First-principles data

compound, functional, remark, binding energy of the free neutral atom to the sheet (positive if bound) [eV]
C adatom defect in free-standing monolayer h-BN, rev-vdW-DF2, not checked against measurements, 1.17